DFT results

## Cu2SrSnSe4 (I-42m)
r²SCAN results
volume: 25.2 Å³/atom

## Ta2O5 (C2/m), -1.2% uniaxial strain along [100]
r²SCAN results
energy relative to the unstrained cell: 0.609 meV/atom
uniaxial stress, positive in tension: -0.378 GPa

## Co15Mn (Pm-3m)
GGA-PBEsol results
density of states within about 0.4 eV of the Fermi level: 1.456 states/eV per atom
spin polarisation near the Fermi level: -71.02 %
largest spin moment on one atom: 2.816 μB

## CFN (Imm2), under an applied pressure of 1 GPa
r2SCAN+D3(BJ) results
lattice constant c: 5.239 Å
density: 1.729 g/cm³
mean distance to the nearest neighbour: 1.186 Å
shortest distance from N to its first shell of neighbours: 1.155 Å
longest distance from N to its first shell of neighbours: 1.155 Å
change in volume: -9.657 %